Calculated properties

At the r2SCAN with a full core hole level, an O atom (neighbours Zn at 1.92 Å (which has 4 O), In at 2.08 Å (6 O), In at 2.09 Å (5 O)) in amorphous InGaZnO4 cooled from the melt at 270 K/ps (defect-free, quenched sample 5, rearranged to a lower form, 1 eV broadening, energy scale calibrated to ZnO's measured peak) (remark: not checked against measurements; a learned potential made the glass) shows a peak cross-section of the O K-edge absorption (1st of 2 peaks) of 0.94 Mb and a peak cross-section of the O K-edge absorption (2nd of 2 peaks) of 0.81 Mb.